r2SCAN meta-GGA predicts that TaLiCs2S4 in #70 has a computed band gap of 3.09 eV.

HSE06 hybrid DFT gives rubidium dihydrogen phosphate (RbH2PO4) in #1 a computed band gap of 6.77 eV.